Simulation summary

RPBE run on one adsorbed zinc atom at a step with a triangular microfacet (B type) on the (111) surface of copper (remark: the same calculation in r2SCAN+rVV10 missed its lab check on metal adatoms) finished: E_ads at the step foot (vs. free atom, negative = bound) = -1.151 eV
DFT (r2SCAN) run on N_O defect near the Al2O3-on-GaN(0001) interface, 1.1 Å into amorphous Al2O3 from interface 1, Ga face (0001) of GaN against Al2O3, site bonded to 2 Al + 1 Ga (remark: one site in one model; one charge is only metastable; the glass itself may hold the carrier; includes a wider rearrangement of the stack; its depth differs with its charge; the same calculation in HSE06 missed its lab check) finished: +2/0 trap level above the GaN valence band edge = -0.49 eV
optB88-vdW on rev-vdW-DF2 geometries run on hydroxylated rutile SnO2(110), with 4.7 terminal OH and 4.7 bridging OH per nm², ordered monolayer of the aminosilane C14H16F17NSi (O-H* + R-SiMe2(NMe2) → O-SiMe2R* + HNMe2, R = 1H,1H,2H,2H-perfluorodecyl) (remark: this kind of calculation missed its lab check; sensitive to the slab's thickness) finished: most favorable packing density by energy per molecule (2.33 or 3.11) = 2.33 molecules/nm²
HSE06 (partly with r²SCAN force constants) + T-matrix and Boltzmann transport run on ZnInGaO4 (R3m), Co on Zn's site, ordered model, charge +1, 4 unpaired electrons, no free-carrier scattering, 1e20 defects/cm³, averaged over directions (remark: the same calculation in r2SCAN missed its lab check on dopants that give free carriers; the defect's scattering is probably a little low; leaves out scattering by the defect's spin or reorientation; the change in the bonds probably reaches beyond the atoms calculated; the real, disordered material conducts heat much less well) finished: 300 K lattice thermal conductivity with phonon MFPs boundary-limited to 20 nm = 5.44 W/mK, 300 K lattice thermal conductivity with phonon MFPs boundary-limited to 100 nm = 9.50 W/mK, 300 K lattice thermal conductivity with phonon MFPs boundary-limited to 1000 nm = 15.9 W/mK
PBEsol on rescaled r²SCAN geometries run on tetragonal diplatinum silicide (I4/mmm, tetragonal) (remark: not checked against measurements) finished: ballistic conductance per cross-sectional area of the bulk crystal for [010] transport at 300 K = 0.500 ×10¹⁵ S/m²
LDA on r²SCAN+rVV10 geometries run on a free-standing (101) film of 6 cation layers cut from tetragonal (P42/nmc) ZrO2, indexed on a 3.6 × 3.6 × 5.2 Å cell, with 2 H2O taken up on each face, doped with 1 La for Zr and 1 interstitial H per 45 Å² cell, dopants in the middle layers (remark: not checked against measurements; sensitive to the arrangement of H) finished: magnitude of the dopant-induced change in the vacuum potential step across the slab = 0.54 eV
r²SCAN ΔSCF on r²SCAN+rVV10 geometries run on bare zinc-blende ZnS(110), O atom (bonded to H and C, and to Zn of the surface; donating an H bond to S) of intact adsorbed MeOH, coverage 0.82 × 10¹⁴ cm⁻² (remark: its lab check passed, but had no case like this) finished: O 1s BE (vs. E_vac of the adsorbate-free surface, one-point calibration to experiment) = 538.85 eV
r²SCAN ΔSCF on HSE06 geometries run on SiO2 on (001) silicon, O atom (bonded to 1 Si at 1.60 Å and 1 Al at 1.67 Å with an angle of 140°; bonded to the added Al; 3.7 Å into the amorphous SiO2 from the interface) at a Si dangling bond (backed by three O) with Al in place of the Si (charge 0; 3.2 Å into the amorphous SiO2 from the interface) in a stack (remark: atoms' shifts narrowly missed their lab check; one small model of the interface) finished: O 1s CLS vs. mean BE inside defect-free a-SiO2 = -0.51 eV
DFT (r2SCAN) run on tetragonal Nb4N3 (I4/mmm, tetragonal), fluorine at an interstitial site (F_i), F kicks out one N and occupies its site, HF and H2 partial pressures of 1 bar each, neglecting compound formation (remark: not checked against measurements; the lowest interstitial has a host atom off its site, which may take a high barrier to reach) finished: log₁₀ ceq (dissolved F atoms per host atom, T = 100 °C) = -25.9, log₁₀ ceq (dissolved F atoms per host atom, T = 400 °C) = -16.2, log₁₀ ceq (dissolved F atoms per host atom, T = 800 °C) = -11.6
DFT (r2SCAN) run on amorphous In-Ga oxide (In:Ga = 1:2), O atom (bonded to 1 In and 2 Ga; 2.62 Å from the defect) at interstitial H (charge +1; as a hydroxyl; nearest metals Ga at 2.3 Å, In at 2.7 Å, Ga at 3.1 Å, In at 3.3 Å and Ga at 3.3 Å) (remark: such values missed their lab check; a learned potential made the glass) finished: ¹⁷O quadrupolar coupling constant C_Q = 4.70 MHz, asymmetry parameter η of the electric field gradient tensor = 0.51
RPBE//r²SCAN+rVV10 run on (11-20)-oriented α-AlF3, reaction Al(Me2amd)2* + F* + H(Me2amd)(g) → Al(Me2amd)3* + HF(g) (Me2amd = N,N'-dimethylacetamidinate) at a top Al atom (originally bonded to 5 F), 1.39 nm² surface cell (remark: not checked against measurements; a state may be metastable) finished: ligand uptake energy (negative = exothermic) = 3.19 eV
HSE06 on r²SCAN geometries run on amorphous Ga2O3, Ga atom (bonded to 5 O; 3.41 Å from the defect) at interstitial H (charge -1; as a hydroxyl; nearest metals Ga at 2.4 Å, Ga at 2.5 Å, Ga at 2.6 Å, Ga at 2.6 Å and Ga at 2.9 Å) (remark: such values missed their lab check; a learned potential made the glass; metals trap two of the electrons; includes a lasting rearrangement of the glass; the sign means little, as η is near 1) finished: NQCC C_Q for Ga-71 = -16.0 MHz
RPBE//rev-vdW-DF2 run on CH2C(CH2)N* on Ni/Si-terminated NiSi(111) precovered with 2.6 Ni*/nm², surface cell area 1.16 nm² (remark: the same calculation in rev-vdW-DF2 missed its lab check on clean surfaces) finished: ΔEf (vs. CH4(g), NH3(g), H2(g)) = 4.27 eV
RPBE run on near-interface Si dangling bond with three Si back-bonds at Al2O3/Si(001), 0.5 Å into the Si from interface 2, the lower (001) face of Si against Al2O3, total charge 0, reaction: Si• + NH3 → Si-NH2 + H (remark: one path at one site in one model; the bonds that change differ from those named; no saddle lies above both ends; not checked against measurements) finished: energy of the transition state with respect to the neutral dangling bond plus free NH3 = 1.26 eV
DFT (r2SCAN) run on amorphous indium gallium oxide with an atomic In:Ga ratio of 1:5, O atom (bonded to 1 In and 2 Ga; 3.33 Å from the defect) at an O vacancy holding one H (charge +1; as H on metal; the missing O was bonded to 1 In and 2 Ga; nearest metals Ga at 1.7 Å, In at 2.2 Å, Ga at 2.8 Å, Ga at 3.0 Å and Ga at 3.3 Å) (remark: not checked against measurements; a learned potential made the glass; includes a lasting rearrangement of the glass; without the cell's charged background, about 0.2 eV higher per unit of positive charge; with the core hole its sign may differ) finished: initial-state ΔBE(O 1s) vs. the O mean in the defect-free film = 0.40 eV, initial-state ΔBE(O 1s) vs. the same atom without the defect = 0.20 eV
DFT (r2SCAN) run on gallium(III) arsenide, boron–vacancy complex (B_Ga–V_As), charge +3, C3v symmetry, local vibrational mode: the 2nd highest of 2 finished: mode kinetic energy fraction on the defect B = 0.92, angle of the mode eigenvector to a ⟨111⟩ axis at the defect's boron atom = 0 deg
r²SCAN on HSE06 geometries run on bixbyite indium sesquioxide, carbon–gallium complex (C_O–Ga_In), charge +3, spin 1/2, on the In site with 6 O at a mean 2.19 Å, about C1 symmetry, nucleus: O with 4 In at 2.13 to 2.34 Å, 2.13 Å from the atom with the most spin (remark: probably depends on the cell's size) finished: eQV_zz/h at the ¹⁷O nucleus = 3.16 MHz, net unpaired spin inside the atomic Voronoi polyhedron = 0.033 electrons
DFT (r2SCAN) run on gallium(III) nitride, vacancy–fluorine complex (V_Ga–F_i), total magnetization (μB): 0 for q = -2, 1 for q = -3 (remark: a lower electronic state was found; one charge is never the lowest (negative U); one vibration describes it poorly; from an extrapolated curve; such values missed their lab check) finished: Huang–Rhys factor in charge state -3, starting from the geometry of charge state -2 = 110
DFT (r2SCAN) run on theta-Al2O3 (C2/m), vacancy of Al, on the Al site with 4 O neighbours at a mean 1.77 Å, net spin 3 μB at charge 0 and 2 μB at charge -1 (remark: the spin is unsure) finished: generalised configuration coordinate offset ΔQ between the 0 and -1 charge states = 1.42 amu^½ Å, maximum atomic displacement between charge states 0 and -1 = 0.14 Å
DFT (r2SCAN) run on aluminum nitride, antimony at the nitrogen position (Sb_N), M_tot = 0 μ_B at q = +4, M_tot = 1 μ_B at q = +3, metastable state at q = +3 (remark: one charge is never the lowest (negative U); the spin is unsure; a lower electronic state was found; an unsure charge correction; one charge would lose its carrier to a band; such energies were too low in their lab check) finished: vertical optical emission energy, conduction band to defect, charge +4 before capture = 3.73 eV, vertical photoionization energy for hole emission from charge state +4 = 1.17 eV
r²SCAN+rVV10 with HSE06 band edges run on tetragonal MgZnSe2 (P-4m2, tetragonal), arsenic at the selenium position (As_Se), ordered alloy (remark: a charge may not be stable; an unsure finite-size correction; the host's gap may be too narrow; this method missed its lab check) finished: (2+/4+) transition level above the valence band = 0.07 eV, (2+/4+) transition level below the conduction band = 2.87 eV
r²SCAN+rVV10//rev-vdW-DF2 run on reaction Ti(CH3CH(CH3)O)* + H* → Ti* + CH3CH(CH3)OH* on Si/Ti-terminated C54-TiSi2(131) (axes a < b < c) (remark: the same calculation in rev-vdW-DF2 missed its lab check; the saddle is only one stage's, and another may be higher; DFT didn't follow the whole path) finished: activation energy relative to the separately adsorbed reactants = 2.40 eV
DD-PBE0 + transition-state theory with r²SCAN prefactors run on interstitial H in amorphous In-Y oxide (In:Y = 5:1), mean over sites (remark: a learned potential made the glass; not checked against measurements; in r2SCAN it would probably ionise first at some sites) finished: log₁₀ Γ (Γ in s⁻¹), minimum-barrier H hop between metal sites, charge -1, T = 100 °C = 2.1, log₁₀ Γ (Γ in s⁻¹), minimum-barrier H hop between metal sites, charge -1, T = 250 °C = 5.2, log₁₀ Γ (Γ in s⁻¹), minimum-barrier H hop between metal sites, charge -1, T = 400 °C = 6.9
r²SCAN with half a core hole run on amorphous In-Ga-Zn oxide (In:Ga:Zn = 10:1:1), O atom (neighbours Ga at 1.85 Å (which has 4 O), Zn at 2.07 Å (5 O), In at 2.12 Å (4 O); 3.01 Å from the defect) at an O vacancy (charge 0; the missing O was bonded to 3 In and 1 Ga; nearest metals Ga at 1.7 Å, In at 1.9 Å, In at 2.4 Å, In at 2.9 Å and In at 3.5 Å), 1 eV broadening, energy scale calibrated to ZnO's measured peak (remark: such values missed their lab check; a learned potential made the glass) finished: E_onset (O K-edge, σ = 0.25 Mb) = 531.20 eV, E_centroid (O K-edge XAS, 528–548 eV) = 538.65 eV, energy position of peak 1 of 3 in the O K-edge X-ray absorption near-edge structure = 534.9 eV, position of the 2nd of 3 oxygen K-edge absorption peaks = 537.0 eV, position of the 3rd of 3 oxygen K-edge X-ray absorption peaks = 544.6 eV
r²SCAN ΔSCF on r²SCAN+rVV10 geometries run on amorphous HfO2 with 6.7 F per nm², O atom (bonded to N, and to Hf of the surface) of intact adsorbed N2O, coverage 0.84 per nm² (remark: not checked against measurements; one small patch, and a learned potential made the glass; the surface is metastable, as it has a lower form) finished: O 1s binding energy minus that of O bonded to N in gaseous N2O = -0.06 eV, O 1s BE shift, initial-state part (reference: O bonded to N in gas-phase N2O) = 1.33 eV, screening contribution to the O 1s binding energy shift with respect to O bound to N in gaseous N2O = -1.39 eV
DFT (r2SCAN) run on amorphous indium zinc oxide with an atomic In:Zn ratio of 1:3, Zn atom (bonded to 4 O; 2.45 Å from the defect) at interstitial H (charge +1; as a hydroxyl; nearest metals Zn at 2.4 Å, Zn at 2.5 Å, In at 2.6 Å, In at 2.7 Å and In at 2.7 Å) (remark: not checked against measurements; a learned potential made the glass; without the cell's charged background, about 0.2 eV higher per unit of positive charge; with the core hole its sign may differ) finished: initial-state ΔBE(Zn 1s) vs. the Zn mean in the defect-free film = 0.02 eV, initial-state ΔBE(Zn 1s) vs. the same atom without the defect = 0.15 eV
harmonic transition-state theory on rev-vdW-DF2 run on HF* → F* + H* step on Si-terminated TaSi2(10-12) carrying a preadsorbed fluorine density of 19.6 per nm², surface cell area 1.53 nm² (remark: this method missed its lab check on clean surfaces' barriers; the layer has a lower arrangement that the search missed; the surface itself rearranges; counts from the reactant's rearranged layer; the top may be too high, as its layer is in a higher form than the reactant's; may include a further rebuilding of the surface; a lower path, on which other bonds change too, may exist) finished: log10 of the reactive sticking probability at 300 °C, assuming no blocking by the layer = -16.5
harmonic transition-state theory on optB88-vdW//rev-vdW-DF2 run on reaction TaCp2(NH)* → TaCp2* + NH* on N-terminated ε-TaN(10-11) (remark: the same calculation in rev-vdW-DF2 missed its lab check on barriers) finished: log₁₀ of the forward rate constant kf (s⁻¹) at 200 °C = 4.4, log₁₀ of the forward rate constant kf (s⁻¹) at 300 °C = 5.9, log₁₀ of the forward rate constant kf (s⁻¹) at 400 °C = 7.0, log₁₀(k_−1/s⁻¹), reverse step, per site with θ = 1 for each reacting adsorbate, T = 300 °C = 1.7
hybrid DFT (HSE06) run on CaF2 (Fm-3m), Al migration by the vacancy mechanism, path: the lowest for long-range travel, on Ca's site, paired with a vacancy of Ca, charge -1 (remark: a rival form or path lies close; not checked against measurements) finished: migration volume ΔVm = ∂Em/∂P = 7.1 Å3, dE_m/dε for in-plane biaxial strain, (001) plane (ε > 0 in tension, min. over orientations) = -103 meV/%, strain derivative of the migration barrier for biaxial strain in the (001) plane (tensile positive), maximum over orientations = 30 meV/%, smallest signed change in migration barrier per unit tensile strain over all orientations, uniaxial stress along [110] = -82 meV/%, maximum strain derivative of the migration barrier over orientations, uniaxial stress along [110] (tensile strain positive) = 98 meV/%
r²SCAN+rVV10 run on initially bare bixbyite Y2O3(111), after adsorbing 1.5 HBr per nm², reaction HBr(g) → HBr(surface, split or whole), 1.94 nm² cell (remark: not checked against measurements) finished: mean ΔE_rxn from zero up to this coverage = -3.53 eV, mean energy change of the reaction on going from 0.5 nm⁻² to this coverage = -3.46 eV
DFT-PBEsol run on one adsorbed niobium atom at a step with a triangular microfacet (B type) on the (111) surface of aluminum (remark: the adatom is metastable, as it's lower once it enters or rearranges the surface; the adatom is partly embedded, or the surface buckles under it) finished: energy change for attachment to the step from the lower terrace, relative to the terrace site = -1.545 eV
G0W0@ωB97X-D3(BJ)//ωB97X-D3(BJ) run on gaseous MoO2Cl2(OH2), name: aquadichlorodioxomolybdenum (remark: not checked against measurements) finished: binding energy of the occupied level numbered 7 from the HOMO, degenerate sets counted once = 12.9 eV, binding energy of the occupied level numbered 8 from the HOMO, degenerate sets counted once = 14.5 eV, binding energy of the occupied level numbered 9 from the HOMO, degenerate sets counted once = 14.7 eV, binding energy of the occupied level numbered 10 from the HOMO, degenerate sets counted once = 14.8 eV, binding energy of the occupied level numbered 11 from the HOMO, degenerate sets counted once = 15.4 eV, binding energy of the occupied level numbered 12 from the HOMO, degenerate sets counted once = 17.0 eV